DFT results

| Formula | Symmetry | Case | Method | Remark | Result |
|---|---|---|---|---|---|
| epsilon-Sn₂Au(001) | - | 5.9 Å thick film | DFT (PBEsol) | doubtful | density of states within about 0.2 eV of the Fermi level 0.332 states/eV per atom |
| MoB4 | Immm | - | revPBE | - | density of states within about 0.2 eV of the Fermi level 0.081 states/eV per atom |
| rhombohedral NiCo(112̄0) | R3̄m, no. 166 | 6.1 Å thick film | DFT-LDA | - | density of states within about 0.2 eV of the Fermi level 1.430 states/eV per atom; largest spin moment on one atom 1.836 μB |
| hcp metallic lithium | - | - | revPBE | - | density of states within about 0.2 eV of the Fermi level 0.463 states/eV per atom; mean Fermi velocity 8.351 10⁵ m/s |
| RuRh | C2/m | - | r2SCAN+rVV10 | - | density of states within about 0.2 eV of the Fermi level 1.102 states/eV per atom; mean Fermi velocity 4.277 10⁵ m/s |
| orthorhombic MoWO₄(100) | Cmmm, no. 65 | 3.5 Å thick film | DFT (PBEsol) | - | density of states within about 0.2 eV of the Fermi level 0.802 states/eV per atom |
| trigonal TiS₂ (titanium(IV) sulfide) | P3̄m1, no. 164 | two-dimensional (2D) nanosheet, 2 ML | PBE+D3(BJ) | doubtful: the average over energy may be far from the value at the Fermi level itself, and can even change the other way | density of states within about 0.2 eV of the Fermi level 0.140 states/eV per atom |
| tetragonal Mo₄Ti | I4/m, no. 87 | - | DFT (PBE) | - | density of states within about 0.2 eV of the Fermi level 0.624 states/eV per atom |
| orthorhombic W₂RuZr₃Si₃(010) | Amm2, no. 38 | 12.2 Å thick film | DFT (PBE) | - | density of states within about 0.2 eV of the Fermi level 0.770 states/eV per atom |
| HfTiGe2Si2 | C2 | (100) surface, 4.3 Å film | DFT (PBEsol) | - | density of states within about 0.2 eV of the Fermi level 0.618 states/eV per atom |
| monoclinic WNbS₂Se₂ | Cm, no. 8 | two-dimensional (2D) nanosheet, 2 ML | r2SCAN+D3(BJ)-ATM | - | density of states within about 0.2 eV of the Fermi level 0.484 states/eV per atom |
| orthorhombic NiSb₂ (nickel diantimonide) | Pnnm, no. 58 | (010) surface, 6.4 Å thick film | DFT (PBE) | - | density of states within about 0.2 eV of the Fermi level 0.899 states/eV per atom |
| MnP-type zirconium monotelluride | - | - | DFT (PBE) | - | density of states within about 0.2 eV of the Fermi level 0.393 states/eV per atom |
| trigonal MoTiN₂ | P3̄m1, no. 164 | - | DFT (PBE) | - | density of states within about 0.2 eV of the Fermi level 0.294 states/eV per atom; mean Fermi velocity 3.544 10⁵ m/s |
| tetragonal InAl(101) | P4/mmm, no. 123 | 7.7 Å thick film | DFT (PBE) | - | density of states within about 0.2 eV of the Fermi level 0.422 states/eV per atom |
| SnAuCu | - | (001)-oriented slab, approximately 13 Å in thickness, {001}-oriented in the parent tetragonal frame, indium in place of the outermost tin | r2SCAN meta-GGA | doubtful | density of states within about 0.2 eV of the Fermi level 0.388 states/eV per atom |